Relaxed structures from a DFT study of the etch step (*C)SiH3 + H(g) → *C• + SiH4(g) (H• breaking the last Si-C back bond, from the Si side; once the site has reacted with 2 H2) on 4H-SiC(0001), with one H on each top Si atom

They can include metastable forms, forms that only their symmetry keeps from distorting, and reference structures, such as a clean host or a free molecule. Many lattices were held, and may come from another functional. Learned potentials proposed many of the starting structures, and made any amorphous part.

A slab (48 C, 29 H and 48 Si atoms, net moment 1 μB), relaxed in r2SCAN+rVV10 with the first 36 atoms held:
125
Lattice="10.6518 0 0 -5.3259 9.2248 0 0 0 27.5" pbc="T T F"
H 0 0 6
H 5.326 0 6
H 2.663 1.537 6
H 7.989 1.537 6
H 0 3.075 6
H 5.326 3.075 6
H -2.663 4.612 6
H 2.663 4.612 6
H 0 6.15 6
H 5.326 6.15 6
H -2.663 7.687 6
H 2.663 7.687 6
C 0 0 7.098
C 5.326 0 7.098
C 2.663 1.537 7.098
C 7.989 1.537 7.098
C 0 3.075 7.098
C 5.326 3.075 7.098
C -2.663 4.612 7.098
C 2.663 4.612 7.098
C 0 6.15 7.098
C 5.326 6.15 7.098
C -2.663 7.687 7.098
C 2.663 7.687 7.098
Si 3.551 0 7.729
Si 8.877 0 7.729
Si 0.888 1.537 7.729
Si 6.214 1.537 7.729
Si -1.775 3.075 7.729
Si 3.551 3.075 7.729
Si 0.888 4.612 7.729
Si 6.213 4.612 7.729
Si -1.775 6.15 7.729
Si 3.551 6.15 7.729
Si -4.438 7.687 7.729
Si 0.888 7.687 7.729
C 8.87 0.01 9.623
C 0.889 1.536 9.606
C 6.214 1.538 9.623
C 3.562 3.074 9.623
C 8.873 3.077 9.626
C 0.889 4.61 9.61
C 6.217 4.61 9.626
C -1.779 6.143 9.622
C 3.549 6.15 9.606
C 0.886 7.686 9.606
C 6.211 7.687 9.61
C -1.775 9.223 9.606
Si -0.002 0.002 10.236
Si 2.665 1.535 10.232
Si 0.003 3.071 10.236
Si 2.665 4.612 10.236
Si 0.001 6.149 10.235
Si 5.321 6.15 10.236
Si -2.664 7.688 10.235
Si 2.66 7.688 10.232
Si -0.003 9.22 10.236
Si 7.98 1.55 10.27
Si 5.341 3.074 10.271
Si 7.985 4.606 10.276
C 10.648 0.001 12.111
C 2.664 1.532 12.105
C 0.007 3.067 12.108
C 2.665 4.61 12.112
C 0.005 6.15 12.108
C 5.315 6.152 12.108
C -2.666 7.692 12.108
C 2.657 7.686 12.104
C -0.006 9.215 12.112
C 7.975 1.557 12.18
C 5.349 3.073 12.18
C -2.661 4.616 12.195
Si 4.432 1.521 12.748
Si 1.784 3.067 12.737
Si 1.776 6.146 12.743
Si -0.894 7.677 12.75
Si 4.426 7.691 12.736
Si -3.555 9.224 12.743
Si 1.764 9.211 12.748
Si -0.884 1.536 12.756
Si -0.858 4.61 12.752
Si 4.435 4.615 12.758
Si 7.083 6.175 12.753
Si 7.116 3.1 12.912
C 4.394 1.477 14.621
C 9.762 1.523 14.639
C 1.801 3.047 14.618
C -0.744 4.588 14.618
C 4.427 4.604 14.641
C 1.779 6.128 14.63
C 7.007 6.262 14.62
C -0.904 7.66 14.643
C 4.401 7.697 14.616
C -3.572 9.217 14.631
C 1.744 9.156 14.62
C 7.037 2.963 14.939
H -1.771 4.542 14.957
H 7.48 5.35 14.959
Si 2.64 1.507 15.247
Si 2.65 4.593 15.249
Si 2.647 7.653 15.246
Si 5.315 9.204 15.248
Si 8 1.391 15.277
Si 0.049 3.032 15.258
Si 5.193 3.011 15.278
Si 0.02 6.146 15.267
Si 5.262 6.173 15.259
Si -2.676 7.702 15.267
Si -0.018 9.195 15.25
H 8.142 1.181 16.743
H 2.642 1.512 16.736
H 0.146 2.991 16.741
H 4.945 3.026 16.746
Si 7.456 3.697 16.71
H 2.634 4.591 16.739
H 5.173 6.244 16.741
H 2.652 7.657 16.736
H -0.003 9.22 16.741
H 5.32 9.19 16.738
H 0.021 6.158 16.758
H -2.666 7.708 16.758
H 6.809 5.002 16.95
H -1.746 3.841 16.955
H 6.946 2.782 17.745
H -2.384 5.05 18.781

A slab (48 C, 29 H and 48 Si atoms, net moment 1 μB), relaxed in r2SCAN+rVV10 with the first 36 atoms held:
125
Lattice="10.6518 0 0 -5.3259 9.2248 0 0 0 27.5" pbc="T T F"
H 0 0 6
H 5.326 0 6
H 2.663 1.537 6
H 7.989 1.537 6
H 0 3.075 6
H 5.326 3.075 6
H -2.663 4.612 6
H 2.663 4.612 6
H 0 6.15 6
H 5.326 6.15 6
H -2.663 7.687 6
H 2.663 7.687 6
C 0 0 7.098
C 5.326 0 7.098
C 2.663 1.537 7.098
C 7.989 1.537 7.098
C 0 3.075 7.098
C 5.326 3.075 7.098
C -2.663 4.612 7.098
C 2.663 4.612 7.098
C 0 6.15 7.098
C 5.326 6.15 7.098
C -2.663 7.687 7.098
C 2.663 7.687 7.098
Si 3.551 0 7.729
Si 8.877 0 7.729
Si 0.888 1.537 7.729
Si 6.214 1.537 7.729
Si -1.775 3.075 7.729
Si 3.551 3.075 7.729
Si 0.888 4.612 7.729
Si 6.213 4.612 7.729
Si -1.775 6.15 7.729
Si 3.551 6.15 7.729
Si -4.438 7.687 7.729
Si 0.888 7.687 7.729
C 8.87 0.01 9.623
C 0.889 1.536 9.606
C 6.214 1.538 9.623
C 3.562 3.074 9.623
C 8.873 3.077 9.626
C 0.889 4.61 9.61
C 6.217 4.611 9.626
C -1.779 6.143 9.622
C 3.549 6.151 9.606
C 0.886 7.686 9.606
C 6.211 7.688 9.61
C -1.775 9.223 9.606
Si -0.002 0.002 10.236
Si 2.665 1.535 10.232
Si 0.003 3.071 10.236
Si 2.665 4.612 10.236
Si 0.001 6.149 10.235
Si 5.321 6.15 10.236
Si -2.665 7.688 10.235
Si 2.66 7.688 10.232
Si -0.003 9.22 10.236
Si 7.98 1.551 10.271
Si 5.341 3.074 10.271
Si 7.985 4.606 10.276
C 10.648 0.002 12.111
C 2.665 1.532 12.105
C 0.007 3.067 12.108
C 2.665 4.61 12.112
C 0.005 6.15 12.108
C 5.315 6.152 12.108
C -2.666 7.692 12.108
C 2.656 7.686 12.104
C -0.006 9.215 12.112
C 7.975 1.558 12.182
C 5.35 3.073 12.182
C -2.661 4.617 12.195
Si 1.771 -0.001 12.743
Si 4.432 1.521 12.749
Si 1.784 3.067 12.737
Si 1.776 6.146 12.744
Si -0.894 7.677 12.749
Si 4.426 7.691 12.736
Si 1.764 9.211 12.748
Si -0.884 1.536 12.757
Si -0.857 4.61 12.753
Si 4.435 4.615 12.758
Si 7.083 6.175 12.752
Si 7.116 3.102 12.912
C 4.394 1.477 14.622
C 9.762 1.523 14.64
C 1.801 3.047 14.618
C -0.744 4.587 14.619
C 4.426 4.604 14.64
C 1.778 6.128 14.631
C 7.006 6.261 14.619
C -0.904 7.66 14.642
C 4.4 7.696 14.616
C -3.572 9.216 14.631
C 1.744 9.156 14.621
C 7.036 2.962 14.941
H -1.772 4.54 14.955
H 7.478 5.347 14.956
Si 2.64 1.507 15.248
Si 2.649 4.592 15.25
Si 2.647 7.653 15.247
Si 5.315 9.203 15.249
Si 8.001 1.39 15.279
Si 0.05 3.032 15.259
Si 5.191 3.012 15.28
Si 0.019 6.146 15.267
Si 5.261 6.173 15.258
Si -2.676 7.701 15.265
Si -0.018 9.194 15.251
H 8.144 1.18 16.746
H 2.642 1.512 16.737
H 0.148 2.991 16.742
H 4.94 3.031 16.747
Si 7.459 3.691 16.712
H 2.635 4.591 16.739
H 5.173 6.241 16.74
H 2.652 7.658 16.736
H -0.004 9.219 16.742
H 5.32 9.188 16.738
H 0.017 6.16 16.758
H -2.665 7.705 16.756
H -1.741 3.823 16.954
H 6.838 5.007 16.955
H 6.933 2.776 17.737
H -2.191 4.724 18.873

A slab (48 C, 29 H and 48 Si atoms, net moment 1 μB), relaxed in r2SCAN+rVV10 with the first 36 atoms held:
125
Lattice="10.6518 0 0 -5.3259 9.2248 0 0 0 27.5" pbc="T T F"
H 0 0 6
H 5.326 0 6
H 2.663 1.537 6
H 7.989 1.537 6
H 0 3.075 6
H 5.326 3.075 6
H -2.663 4.612 6
H 2.663 4.612 6
H 0 6.15 6
H 5.326 6.15 6
H -2.663 7.687 6
H 2.663 7.687 6
C 0 0 7.098
C 5.326 0 7.098
C 2.663 1.537 7.098
C 7.989 1.537 7.098
C 0 3.075 7.098
C 5.326 3.075 7.098
C -2.663 4.612 7.098
C 2.663 4.612 7.098
C 0 6.15 7.098
C 5.326 6.15 7.098
C -2.663 7.687 7.098
C 2.663 7.687 7.098
Si 3.551 0 7.729
Si 8.877 0 7.729
Si 0.888 1.537 7.729
Si 6.214 1.537 7.729
Si -1.775 3.075 7.729
Si 3.551 3.075 7.729
Si 0.888 4.612 7.729
Si 6.213 4.612 7.729
Si -1.775 6.15 7.729
Si 3.551 6.15 7.729
Si -4.438 7.687 7.729
Si 0.888 7.687 7.729
C 3.551 -0.001 9.615
C 0.888 1.537 9.614
C 6.214 1.538 9.615
C -1.775 3.076 9.618
C 3.549 3.075 9.613
C 0.888 4.613 9.614
C 6.215 4.613 9.618
C -1.776 6.148 9.619
C 3.55 6.15 9.613
C -4.438 7.688 9.614
C 0.887 7.688 9.615
C 3.552 9.223 9.613
Si 0.001 0 10.243
Si 5.326 0 10.245
Si 2.664 1.537 10.242
Si 7.991 1.536 10.24
Si 0.002 3.074 10.242
Si 5.323 3.076 10.24
Si 2.663 4.613 10.243
Si 0 6.15 10.245
Si 5.324 6.152 10.242
Si -2.663 7.687 10.245
Si 2.662 7.688 10.242
Si -2.663 4.612 10.255
C 0.002 0.001 12.125
C 5.327 0.001 12.129
C 2.666 1.536 12.124
C 7.995 1.534 12.117
C 0.006 3.074 12.121
C 5.32 3.078 12.117
C 2.663 4.613 12.125
C 0 6.149 12.126
C 5.323 6.154 12.121
C -2.663 7.687 12.126
C 2.661 7.689 12.123
C -2.662 4.613 12.157
Si 1.778 0 12.759
Si 7.103 0.003 12.76
Si -0.884 1.54 12.757
Si 4.44 1.541 12.761
Si 1.781 3.073 12.757
Si 7.096 3.066 12.753
Si -0.879 4.608 12.768
Si 4.439 4.616 12.756
Si 1.775 6.151 12.758
Si 7.093 6.155 12.768
Si -0.888 7.686 12.763
Si 4.434 7.691 12.755
C 7 2.897 14.598
C 1.799 3.068 14.648
C -0.782 4.596 14.648
C 4.435 4.625 14.649
C 7.034 6.232 14.649
C 4.42 7.705 14.646
C 1.778 0.003 14.652
C -0.874 1.541 14.651
C 4.434 1.536 14.657
C 1.778 6.153 14.65
C -0.887 7.689 14.656
C 1.776 9.22 14.655
H -1.788 4.515 15.061
H 7.464 5.318 15.061
Si 0.002 0.001 15.265
Si 5.329 0.005 15.272
Si 2.667 1.536 15.272
Si 8.015 1.525 15.29
Si 0.042 3.055 15.276
Si 5.304 3.092 15.289
Si 2.663 4.615 15.265
Si 0.014 6.161 15.282
Si 5.286 6.177 15.274
Si -2.659 7.702 15.282
Si 2.661 7.69 15.27
H 5.33 0.004 16.762
H 2.66 1.537 16.762
H 8.021 1.518 16.778
H 0.038 3.042 16.767
H 5.301 3.098 16.779
H 2.663 4.613 16.756
H 0.017 6.176 16.771
H 5.272 6.169 16.764
H -2.648 7.707 16.773
H 2.664 7.684 16.76
H 5.326 9.222 16.756
H 7.988 4.557 17.156
Si 7.947 4.614 18.64
H 6.69 5.274 19.059
H -1.539 5.384 19.127
H 7.997 3.232 19.168

A slab (48 C, 29 H and 48 Si atoms, net moment 1 μB), relaxed in r2SCAN+rVV10 with the first 36 atoms held:
125
Lattice="10.6518 0 0 -5.3259 9.2248 0 0 0 27.5" pbc="T T F"
H 0 0 6
H 5.326 0 6
H 2.663 1.537 6
H 7.989 1.537 6
H 0 3.075 6
H 5.326 3.075 6
H -2.663 4.612 6
H 2.663 4.612 6
H 0 6.15 6
H 5.326 6.15 6
H -2.663 7.687 6
H 2.663 7.687 6
C 0 0 7.098
C 5.326 0 7.098
C 2.663 1.537 7.098
C 7.989 1.537 7.098
C 0 3.075 7.098
C 5.326 3.075 7.098
C -2.663 4.612 7.098
C 2.663 4.612 7.098
C 0 6.15 7.098
C 5.326 6.15 7.098
C -2.663 7.687 7.098
C 2.663 7.687 7.098
Si 3.551 0 7.729
Si 8.877 0 7.729
Si 0.888 1.537 7.729
Si 6.214 1.537 7.729
Si -1.775 3.075 7.729
Si 3.551 3.075 7.729
Si 0.888 4.612 7.729
Si 6.213 4.612 7.729
Si -1.775 6.15 7.729
Si 3.551 6.15 7.729
Si -4.438 7.687 7.729
Si 0.888 7.687 7.729
C 8.87 0.01 9.623
C 0.889 1.536 9.606
C 6.214 1.538 9.623
C 3.562 3.074 9.623
C 8.873 3.077 9.626
C 0.889 4.61 9.61
C 6.217 4.611 9.626
C -1.779 6.143 9.622
C 3.549 6.151 9.606
C 0.886 7.686 9.606
C 6.211 7.687 9.61
C -1.775 9.223 9.606
Si -0.002 0.002 10.236
Si 2.665 1.535 10.232
Si 0.003 3.071 10.236
Si 2.666 4.612 10.236
Si 0.001 6.149 10.235
Si 5.321 6.15 10.236
Si -2.664 7.688 10.235
Si 2.66 7.688 10.232
Si -0.003 9.22 10.236
Si 7.98 1.55 10.271
Si 5.342 3.074 10.271
Si 7.985 4.606 10.276
C 10.649 0.001 12.112
C 2.665 1.531 12.105
C 0.007 3.067 12.108
C 2.666 4.61 12.112
C 0.006 6.149 12.108
C 5.315 6.152 12.108
C -2.666 7.692 12.108
C 2.657 7.686 12.105
C -0.006 9.215 12.112
C 7.975 1.557 12.181
C 5.35 3.073 12.181
C -2.661 4.616 12.195
Si 4.432 1.521 12.748
Si 1.785 3.067 12.737
Si 1.776 6.145 12.743
Si -0.894 7.677 12.749
Si 4.427 7.691 12.737
Si -3.555 9.224 12.743
Si 1.764 9.211 12.748
Si -0.884 1.536 12.757
Si -0.857 4.609 12.752
Si 4.435 4.615 12.758
Si 7.083 6.175 12.752
Si 7.116 3.101 12.912
C 4.394 1.476 14.622
C 9.763 1.523 14.64
C 1.802 3.047 14.617
C -0.744 4.586 14.618
C 4.427 4.604 14.641
C 1.779 6.128 14.631
C 7.007 6.262 14.619
C -0.904 7.659 14.642
C 4.401 7.696 14.617
C -3.572 9.217 14.631
C 1.745 9.156 14.622
C 7.037 2.964 14.941
H -1.771 4.538 14.956
H 7.48 5.348 14.957
Si 2.641 1.507 15.247
Si 2.65 4.592 15.249
Si 2.648 7.653 15.247
Si 5.315 9.203 15.249
Si 8.001 1.391 15.279
Si 0.051 3.032 15.258
Si 5.193 3.012 15.279
Si 0.019 6.146 15.265
Si 5.263 6.173 15.259
Si -2.676 7.702 15.266
Si -0.017 9.194 15.251
H 8.143 1.181 16.746
H 2.642 1.513 16.737
H 0.152 2.992 16.741
H 4.94 3.029 16.746
Si 7.457 3.694 16.712
H 2.634 4.59 16.739
H 5.177 6.241 16.741
H 2.653 7.656 16.736
H -0.003 9.218 16.742
H 5.321 9.189 16.738
H 0.017 6.157 16.756
H -2.665 7.706 16.756
H -1.744 3.816 16.953
H 6.835 5.01 16.953
H 6.933 2.782 17.743
H -2.365 5.086 18.845

A slab (48 C, 25 H and 47 Si atoms, net moment 1 μB), relaxed in r2SCAN+rVV10 with the first 36 atoms held:
120
Lattice="10.6518 0 0 -5.3259 9.2248 0 0 0 27.5" pbc="T T F"
H 0 0 6
H 5.326 0 6
H 2.663 1.537 6
H 7.989 1.537 6
H 0 3.075 6
H 5.326 3.075 6
H -2.663 4.612 6
H 2.663 4.612 6
H 0 6.15 6
H 5.326 6.15 6
H -2.663 7.687 6
H 2.663 7.687 6
C 0 0 7.098
C 5.326 0 7.098
C 2.663 1.537 7.098
C 7.989 1.537 7.098
C 0 3.075 7.098
C 5.326 3.075 7.098
C -2.663 4.612 7.098
C 2.663 4.612 7.098
C 0 6.15 7.098
C 5.326 6.15 7.098
C -2.663 7.687 7.098
C 2.663 7.687 7.098
Si 3.551 0 7.729
Si 8.877 0 7.729
Si 0.888 1.537 7.729
Si 6.214 1.537 7.729
Si -1.775 3.075 7.729
Si 3.551 3.075 7.729
Si 0.888 4.612 7.729
Si 6.213 4.612 7.729
Si -1.775 6.15 7.729
Si 3.551 6.15 7.729
Si -4.438 7.687 7.729
Si 0.888 7.687 7.729
C 3.551 -0.001 9.615
C 0.888 1.537 9.613
C 6.214 1.537 9.615
C -1.775 3.076 9.618
C 3.549 3.075 9.612
C 0.888 4.613 9.614
C 6.215 4.613 9.618
C -1.776 6.148 9.619
C 3.55 6.15 9.613
C -4.438 7.688 9.614
C 0.887 7.687 9.615
C 3.552 9.223 9.612
Si 0.001 0 10.242
Si 5.326 0 10.245
Si 2.664 1.537 10.241
Si 7.991 1.535 10.24
Si 0.002 3.075 10.242
Si 5.324 3.076 10.24
Si 2.663 4.613 10.242
Si 0 6.15 10.245
Si 5.325 6.152 10.242
Si -2.663 7.687 10.245
Si 2.662 7.687 10.241
Si -2.663 4.612 10.255
C 0.001 0.001 12.124
C 5.326 0.001 12.129
C 2.665 1.536 12.122
C 7.994 1.534 12.117
C 0.005 3.075 12.121
C 5.321 3.078 12.117
C 2.664 4.614 12.124
C 0 6.149 12.126
C 5.323 6.154 12.121
C -2.664 7.686 12.126
C 2.66 7.688 12.122
C -2.662 4.613 12.158
Si 1.777 0 12.757
Si 7.103 0.003 12.76
Si -0.884 1.54 12.756
Si 4.44 1.54 12.76
Si 1.781 3.073 12.755
Si 7.096 3.066 12.754
Si -0.879 4.608 12.769
Si 4.439 4.616 12.756
Si 1.774 6.151 12.758
Si 7.093 6.154 12.77
Si -0.888 7.686 12.763
Si 4.434 7.691 12.755
C 1.777 0.004 14.65
C -0.874 1.541 14.648
C 6.999 2.897 14.598
C 1.8 3.068 14.645
C 4.435 4.625 14.649
C 4.42 7.705 14.645
C 4.434 1.535 14.656
C -0.782 4.595 14.651
C 1.777 6.154 14.65
C 7.034 6.232 14.652
C -0.887 7.689 14.656
C 1.776 9.22 14.655
H -1.79 4.511 15.062
H 7.465 5.319 15.066
Si 0.002 0.001 15.263
Si 5.33 0.005 15.272
Si 2.667 1.536 15.27
Si 8.015 1.526 15.288
Si 0.045 3.053 15.274
Si 5.303 3.091 15.289
Si 2.663 4.615 15.264
Si 0.013 6.162 15.282
Si 5.284 6.177 15.275
Si -2.659 7.705 15.282
Si 2.66 7.69 15.27
H 5.33 0.006 16.762
H 2.661 1.537 16.76
H 8.024 1.524 16.777
H 0.042 3.035 16.764
H 5.297 3.098 16.778
H 2.66 4.611 16.754
H 0.014 6.177 16.771
H 5.269 6.167 16.764
H -2.647 7.714 16.771
H 2.664 7.685 16.76
H 5.326 9.222 16.754
